DFT results

hexagonal Ti4NiGaN2 (P-6m2) was studied in DFT (PBEsol), where its formation energy equals -1.2 eV per atom.
monoclinic Mg2TaN3 (C2/c) was studied in DFT (r2SCAN), where its formation energy equals -1.4 eV per atom.
Within DFT (PBEsol), tetragonal NbSn2 (I4/mmm) is found to have a formation energy of -0.2 eV per atom.
Within DFT (PBEsol), triclinic ordered Cs0.5Rb0.5CdSb0.5As0.5 (P1) is found to have a formation energy of -0.4 eV per atom.